monoclinic Al7BN8 [Cm], aluminum-site iridium, alloy with ordered site occupancy, 4b crystallographic site with 4 adjacent nitrogen atoms, 1.90 Å away on average by HSE06 hybrid DFT -> minimum Ir–N interatomic distance in charge state -3 2.10 Å, displacement of Ir from the lattice site in charge state -3 0.56 Å, minimum Ir–N interatomic distance in charge state -4 2.09 Å, displacement of Ir from the lattice site in charge state -4 0.66 Å